DFT results

crystal  symmetry  case  experimental value  functional  result
Cu2ScAlO4  P2/m  Cd substituting for Cu (4-fold site), 25% Cd  -  PBEsol  cell length a 5.270 Å; cell length b 3.012 Å; c 6.171 Å; average distance from the dopant site to its 2 nearest neighbors 2.114 Å; relative change in volume per atom 3.563 %
Ta5NbN3  No. 8  -  -  r2SCAN  cell length a 5.287 Å; cell length b 9.175 Å; c 4.939 Å
hexagonal Pd2Si  -  -  a = 6.49, c = 3.45 Å (C22 type), density 9.46 g/cm³ (hexagonal, large cell)  PBEsol  cell length a 6.468 Å; c 3.455 Å; volumetric mass density 9.589 g/cm^3; mean NN distance 2.457 Å; minimum distance between any two atoms 2.408 Å
ZrTiN2  P4/mmm  -  -  PBE  cell length a 3.152 Å; c 4.436 Å; volumetric mass density 6.294 g/cm^3; mean NN distance 2.218 Å; minimum distance between any two atoms 2.218 Å
laffittite (AgHgAsS3)  -  point defect Li_Hg, 25% Li-doped  -  r2SCAN  cell length a 6.588 Å; cell length b 11.40 Å; c 7.829 Å; average distance from the dopant site to its 4 nearest neighbors 2.510 Å; relative change in volume per atom -2.993 %
HfZrSi2O8  No. 119  point defect Sb_Si (site 2 of 2), on 1 of 6 sublattice sites  -  PBEsol  cell length a 6.608 Å; c 6.099 Å; average distance from the dopant site to its 4 nearest neighbors 1.942 Å; relative change in volume per atom 2.650 %
MgCd4ZnTe6  Cm  Al substituting for Cd (site 4 of 4), 1 in 12  -  PBE  cell length a 15.29 Å; cell length b 4.616 Å; c 13.05 Å; average distance from the dopant site to its 4 nearest neighbors 2.709 Å; relative change in volume per atom -0.105 %
Nb3CP2  R32  -  -  PBEsol  cell length a 5.611 Å; c 9.402 Å
ReCoP  Pnma  -  -  PBE  cell length a 5.625 Å; cell length b 3.794 Å; c 6.710 Å; volumetric mass density 12.81 g/cm^3; mean NN distance 2.221 Å; minimum distance between any two atoms 2.163 Å
orthorhombic BaCl2  No. 62  point defect La_Ba, 12.5% La-doped  -  PBEsol  cell length a 7.705 Å; cell length b 4.588 Å; c 9.451 Å; average distance from the dopant site to its 9 nearest neighbors 3.087 Å; relative change in volume per atom -1.931 %
W2MoSi6  C2/m  -  -  PBEsol  cell length a 8.451 Å; cell length b 3.198 Å; c 9.606 Å; volumetric mass density 8.737 g/cm^3; mean NN distance 2.592 Å; β (conventional cell) 112.3 deg
ScInN2  No. 12  -  -  r2SCAN  cell length a 16.82 Å; cell length b 3.248 Å; c 5.619 Å; volumetric mass density 6.439 g/cm^3; mean NN distance 2.275 Å; β (conventional cell) 108.9 deg
ZrTi2N3  No. 139  vanadium on the Ti site, on 1 of 10 sublattice sites  -  PBE  cell length a 3.105 Å; c 13.13 Å; average distance from the dopant site to its 6 nearest neighbors 2.191 Å; relative change in volume per atom -0.361 %
Cd2Zn2SiGeS8  No. 12  point defect Sb_Ge, on 1 of 4 sublattice sites  -  PBE  cell length a 12.89 Å; cell length b 7.370 Å; c 7.399 Å; average distance from the dopant site to its 6 nearest neighbors 2.646 Å; relative change in volume per atom 1.220 %
Sr11In3Al4  No. 225  -  -  PBEsol  cell length a 17.31 Å
Ga4AlAs5  No. 160  point defect Ge_Ga (site 3 of 4), on 1 of 12 sublattice sites  -  PBEsol  cell length a 4.038 Å; average distance from the dopant site to its 4 nearest neighbors 2.509 Å; relative change in volume per atom 0.906 %